Calculated properties

formula, symmetry, method, remark, mixing enthalpy with respect to C2/m Ru₄NiGe₅ and C2/m Ru₄NiAl₅ [meV per atom]
Ru4NiAl4Ge, Cm, r2SCAN+rVV10, doubtful: it includes the strain energy of another functional's geometry, -62.26
Al2 Ge3 Ni1 Ru4, Cm, HSE12, doubtful: it includes the strain energy of another functional's geometry, -74.67